Computed values

compound  system  theory  remark  result
amorphous HfO2 with 6.7×10¹⁴ OH/cm²  inhibitor layer of CF3C2H4SH (bound by CF3C2H4SH + OH* → C3H4SF3* + H2O), cell footprint 1.19 nm²  optB88-vdW//r2SCAN+rVV10  r2SCAN+rVV10 missed its lab check on layers' densities and losses; one patch of a glass that a learned potential made  ΔE per molecule added, θ = 0 → 0.8 nm⁻² -0.23 eV
bare TiN(100)  inhibitor layer of acetone (bound by acetone → C3H5O* + ½ H2), 1.78 nm² cell  RPBE//r2SCAN+rVV10  r2SCAN+rVV10 missed its lab check on layers' densities and losses  ΔE per molecule added, θ = 0 → 0.6 nm⁻² -0.14 eV